Simulation summary

With DFT (r2SCAN), we obtain for PbAl₂O₄ (lead aluminum oxide) [Amm2, orthorhombic] a net magnetic moment μ of 0.0 μ_B/atom.
With DFT (r2SCAN), we obtain for TiTa₃C₄ (titanium tantalum carbide) [Pm3̄m, cubic] a net magnetic moment μ of 0.0 μ_B/atom.
With DFT (r2SCAN), we obtain for Ba₂C₃ (barium carbide) [C2/m, monoclinic] a net magnetic moment μ of 0.0 μ_B/atom.
Calculations on Mg₅Al₂Te₈ (magnesium aluminum telluride) [I4̄m2, tetragonal] with r2SCAN+rVV10 yield a net magnetic moment μ of 0.0 μ_B/atom.
Calculations on Pr₃NiCl₃ (praseodymium nickel chloride) [I4₁32, cubic] with r2SCAN+rVV10 (remark: 4f moments left out) yield a net magnetic moment μ of 0.0 μ_B/atom.
With DFT (r2SCAN), we obtain for CaBePF [R-3m] a net magnetic moment μ of 0.0 μ_B/atom.
With rev-vdW-DF2, we obtain for Th₂Te₃ (thorium telluride) [I4/mmm, tetragonal] a net magnetic moment μ of 0.0 μ_B/atom.
With DFT (r2SCAN), we obtain for CaIrSi (calcium iridium silicide) [P4/nmm, tetragonal] a net magnetic moment μ of 0.0 μ_B/atom.
Calculations on Rb₂CuFeF₆ (rubidium copper iron fluoride) [Fm3̄m, cubic] with r2SCAN+U yield a net magnetic moment μ of 0.0 μ_B/atom.
With DFT (r2SCAN), we obtain for intermetallic AcNiZn [Pnma, orthorhombic] a net magnetic moment μ of 0.0 μ_B/atom.
Calculations on Ba₂HfOsO₆ (barium hafnium osmium oxide) [Fm3̄m, cubic] with DFT-PBEsol yield a net magnetic moment μ of 0.2 μ_B/atom.
Calculations on SrMg₂As₂ (strontium magnesium arsenide) [Pnma, orthorhombic] with DFT (r2SCAN) yield a net magnetic moment μ of 0.0 μ_B/atom.
Calculations on Ga₂Si₅O₁₃ [C2/c, monoclinic] with r2SCAN+rVV10 yield a net magnetic moment μ of 0.0 μ_B/atom.
With hybrid DFT (HSE06), we obtain for ordered BaSr₁.₅Ca₀.₅B₂O₆ [P2/m, monoclinic] a net magnetic moment μ of 0.0 μ_B/atom.
Calculations on Ba2BiRuO6 [P63/mmc] with DFT (r2SCAN) yield a net magnetic moment μ of 0.0 μ_B/atom.
Calculations on ZnMgNF [I4₁md, tetragonal] with hybrid DFT (HSE06) yield a net magnetic moment μ of 0.0 μ_B/atom.
Calculations on Zr₂Ir₂SnTe (zirconium iridium tin telluride) [P4̄m2, tetragonal] with DFT (r2SCAN) yield a net magnetic moment μ of 0.0 μ_B/atom.
With DFT (r2SCAN), we obtain for Na2Th8(CN2)5N8 [I4/mmm] a net magnetic moment μ of 0.0 μ_B/atom.
With r2SCAN+rVV10, we obtain for intermetallic Sr₂Ni [P3̄m1, trigonal] a net magnetic moment μ of 0.0 μ_B/atom.
Calculations on Li2Cd29Sn2Te32 [P-4m2] with DFT (r2SCAN) yield a net magnetic moment μ of 0.0 μ_B/atom.
Calculations on Ra₂Ba₂O₇ [C2/m, monoclinic] with r2SCAN+rVV10 yield a net magnetic moment μ of 0.0 μ_B/atom.
With r2SCAN+rVV10, we obtain for In2Ga4SeS5 [Cc] a net magnetic moment μ of 0.0 μ_B/atom.
Calculations on Nb3Bi2N [I4/mmm] with DFT (r2SCAN) yield a net magnetic moment μ of 0.0 μ_B/atom.
Calculations on InTe (indium telluride) [R3̄m, rhombohedral] with r2SCAN+rVV10 yield a net magnetic moment μ of 0.0 μ_B/atom.